1. Co4NiVS8 in R3m, +3% biaxial strain in the (0001) plane, other dimensions held: r²SCAN+rVV10 calculated bandgap energy 0.22 eV
2. SrGaTaO5 in #15, +0.75% [010] uniaxial strain: BEEF-vdW calculated bandgap energy 3.68 eV
3. CrPt4Ni3 in #139: TM calculated bandgap energy 0.00 eV
4. Ru3CoNiCu5 in #99, under 8 GPa: HSE06 calculated bandgap energy 0.00 eV
5. fergusonite LuNbO4 in C2/c, +1% uniaxial strain along [010]: HSE06 calculated bandgap energy 5.30 eV
6. C3S8 in P-1: rVV10 calculated bandgap energy 1.24 eV
7. Hf3Pt2NiAl3 in #189, +1.6% [0001] uniaxial strain: HSEsol calculated bandgap energy 0.00 eV
8. LaLuMn2Al6 in #225: r2SCAN calculated bandgap energy 0.00 eV